OFR2 run on Sn2Pt3S3Se7 [P3m1], neutral Pt vacancy (site 1 of 3), 45-atom cell finished: N(E) within ~0.4 eV of E_F = 0.280 states/eV per atom
PBEsol run on Ta5RhPt4 [P4/mmm] finished: N(E) within ~0.2 eV of E_F = 0.631 states/eV per atom, G_H = 123.0 GPa, aggregate Young's modulus Y (VRH) = 320.2 GPa, elastic stiffness c11 = 492.3 GPa, elastic stiffness c12 = 118.3 GPa, elastic stiffness c13 = 181.3 GPa
vdW-DF-cx run on Mo-Ru compound MoRu [C2, #5], (100) surface plane, 14.0 Å film finished: N(E) within ~0.2 eV of E_F = 1.061 states/eV per atom
HSE06 run on W₂S₂SeTe [P3m1, #156], neutral S vacancy defect (Vac_S) (site 1 of 4), 36-atom cell, from the pure elements (remark: doubtful: it includes the strain energy of another functional's geometry) finished: formation energy = 3.74 eV